* hydroxylated (-111) surface of monoclinic HfO2 (2.3 terminal OH/nm², 2.3 bridging OH/nm², 2.3 H2O/nm²), surface Hf atom (bonded to 6 O; 2.1 Å below the surface's top heavy atom; one of 3 alike): r2SCAN on r2SCAN+rVV10 geometries ground-state QTAIM charge of Hf 2.64 e, Bader charge on Hf in the core-hole state, including the charge of the hole 2.78 e